Calculated properties

gaseous GeMe3(SiMe3), name: trimethyl(trimethylsilyl)germane
functional: G0W0@ωB97X-D3(BJ)//ωB97X-D3(BJ)
binding energy of occupied level 1, counted from the highest, with levels of like energy grouped: 8.9 eV
binding energy of occupied level 2, counted from the highest, with levels of like energy grouped: 10.3 eV
binding energy of occupied level 3, counted from the highest, with levels of like energy grouped: 11.0 eV
binding energy of occupied level 4, counted from the highest, with levels of like energy grouped: 13.5 eV
binding energy of occupied level 5, counted from the highest, with levels of like energy grouped: 13.8 eV
binding energy of occupied level 6, counted from the highest, with levels of like energy grouped: 14.2 eV